Simulation summary

wurtzite AlN [P63mc], Ta on Al's site, charge 0, spin 1, about C3v symmetry, nucleus: N with 3 Al at 1.87 to 1.88 Å and 1 Ta at 2.21 Å, 2.21 Å from the atom with the most spin by DD-PBE0 on HSE06 geometries -> isotropic ¹⁴N hfcc -2.87 MHz, nitrogen-14 anisotropic hyperfine parameter (A∥ − a)/2 -0.85 MHz, e²Qq/h (¹⁴N) 0.46 MHz, spin density integrated over the atom's Voronoi cell 0.083 electrons